First-principles data

* β-Nb2C (P-31m), (10-11) surface: the study of adsorption in HSE06+D4 (starting from r²SCAN's structures) HSE06+D4 adsorption energy of hydrogen -1.05 eV